| compound | space group | system | functional | remark | result |
|---|---|---|---|---|---|
| ordered GaTe0.75S0.25 | P1 | silicon atom occupying a gallium lattice site (site 4 of 4), 1 out of 16 | DFT (LDA) | doubtful: it includes the strain energy of another functional's geometry | substitutional energy 1.27 eV |
| Ti2HfN3(110) slab | I4/mmm | 4.3 Å thick layer | WC | - | work function Φ 2.10 eV |
| ordered Ge0.5SiSn0.5C | P3m1 | neutral germanium-site vacancy, 24-atom host supercell, chemical potentials taken from the elemental phases | rVV10 | doubtful: it includes the strain energy of another functional's geometry | formation energy -0.49 eV |
| VTa2MoO8 | Cm | - | SevenNet-0 (machine-learned potential) | - | elastic Debye temperature θD 335.4 K |
| NbTiZrN3(010) slab | Imm2 | 4.4 Å thick layer | DFT (PBE) | - | surface energy σ 1.25 J/m^2 |
| AlB3P2As2(11-20) slab | R3m | 3.4 Å thick layer | DFT (LDA) | - | IP 5.77 eV |
| ordered GaTe0.5Se0.5 | R3m | 2D sheet, layer count 3 | PBE+D3(BJ) | - | mean nearest-neighbour distance 2.512 angstrom; thickness between the outermost atoms 21.11 angstrom; mean layer spacing 8.111 angstrom |
| GaIn2ScO6 | R3 | lead atom occupying a gallium lattice site, 1 out of 4 | DFT (PBE) | doubtful | net spin magnetic moment per cell 0.926 μ_B |
| CoTiSi | P-62m | - | DFT (PBEsol) | - | a 5.954 angstrom; c lattice constant 3.682 angstrom; ρ_calc 5.943 g/cc; mean nearest-neighbour distance 2.390 angstrom; shortest interatomic distance 2.305 angstrom |
| Sc2InN3(11-20) slab | P3m1 | 5.2 Å thick layer | DFT (LDA) | - | IP 4.34 eV |
| CsNiCl3-type cesium cadmium bromide | - | gold atom occupying a cadmium lattice site, 1 out of 6 | DFT (PBEsol) | - | a 7.583 angstrom; c lattice constant 6.755 angstrom; average nearest-neighbor distance at the 6-coordinate dopant site 2.775 angstrom; volumetric strain based on volume per atom 0.158 % |
| bcc tantalum | - | - | revPBE+SOC | - | average DOS within approximately ±0.2 eV of the Fermi level 1.402 states/eV per atom; mean Fermi velocity ⟨vF⟩ 5.722 10⁵ m/s |
| gamma-Ca3P2O8 | - | - | DFT (PBEsol) | doubtful | hole effective mass mh* harmonically averaged over directions 1.971 m0 |
| cotunnite-type calcium hydride(100) slab | Pnma | 14.8 Å thick layer | r2SCAN+D4 | - | conduction band minimum below the vacuum level 2.03 eV |
| SnZnSe2 | R3m | neutral Sn vacancy, 28-atom cell, from the pure elements | PBE+D3(BJ) | - | formation energy 1.80 eV |
| Si2CGe(11-20) slab | R3m | 5.2 Å thick layer | MACE-MPA-0 (machine-learned potential) | - | surface energy σ 0.86 J/m^2 |